{"compound": "Nb4Co4Si7", "space_group": "I4/mmm", "method": "DFT (r2SCAN)", "plasma frequency [eV]": 2.38, "rms Fermi velocity [×10⁵ m/s]": 2.36, "resistivity times mean free path [×10⁻¹⁶ Ω m²]": 23.0, "lowest plasma frequency [eV]": 2.16, "highest plasma frequency [eV]": 2.76, "resistivity times mean free path along best axis [×10⁻¹⁶ Ω m²]": 19.0}
{"compound": "Na2Ca2Ta3O10", "space_group": "I4/mmm", "method": "DFT (r2SCAN)", "electrons per atom (filled shells, Ta 5d)": 2.6, "band centre from the Fermi level (filled shells, Ta 5d) [eV]": -7.54, "electrons per atom (filled shells, O 2p)": 5.0, "band centre from the Fermi level (filled shells, O 2p) [eV]": -6.49}
{"compound": "NbCrGe", "space_group": "P-62m", "method": "DFT (r2SCAN)", "nearest neighbours (Cr–Ge) [Å]": 2.47, "nearest neighbours (Nb–Ge) [Å]": 2.71}
{"compound": "CsCl-type YAu", "method": "DFT (r2SCAN)", "reflectance (450 nm) [%]": 30, "reflectance (550 nm) [%]": 38, "reflectance (633 nm) [%]": 48, "reflectance (650 nm) [%]": 52}
{"compound": "Pd3Se8", "space_group": "R-3", "method": "DFT (r2SCAN)", "formation energy [eV per atom]": -0.23}
{"compound": "FePdSb6", "space_group": "C2/m", "system": "57Fe Mössbauer spectrum", "method": "DFT (r2SCAN)", "isomer shift against α-iron (Fe) [mm/s]": 0.34, "quadrupole splitting (Fe) [mm/s]": -0.22, "field gradient Vzz (Fe) [×10²¹ V/m²]": -1.21, "field gradient's asymmetry (Fe)": 0.76}
{"compound": "Rh2CrGe", "space_group": "I4/mmm", "method": "hybrid DFT (HSE06)", "computed band gap [eV]": 0.00}
{"compound": "Ba3Pt7Au2", "space_group": "R-3m", "method": "DFT (r2SCAN)", "mean Bader charge (Ba) [e]": 1.31, "mean Bader charge (Pt) [e]": -0.49, "mean Bader charge (Au) [e]": -0.23}
{"compound": "C13H15ClINO2", "space_group": "P-1", "method": "r2SCAN+rVV10", "energy above hull [meV/atom]": 171, "cohesive energy [eV/atom]": 4.73, "density [g/cm³]": 1.83, "formation energy with spin-orbit coupling [eV/atom]": -0.224}
{"compound": "rhombohedral Al4C3", "method": "r2SCAN with spin–orbit coupling", "valence spin splitting [meV]": 0.00, "valence spin splitting coefficient α [eV Å]": 0.00, "conduction spin splitting [meV]": 0.00, "conduction spin splitting coefficient α [eV Å]": 0.00}
{"compound": "Sr2Zn(OH)6", "space_group": "P21/c", "method": "DFT (r2SCAN)", "volume [Å³ per atom]": 9.5}
{"compound": "LaMnAs2", "space_group": "I4/mmm", "method": "DFT (r2SCAN)", "largest spin moment within a sphere [μB]": 3.82}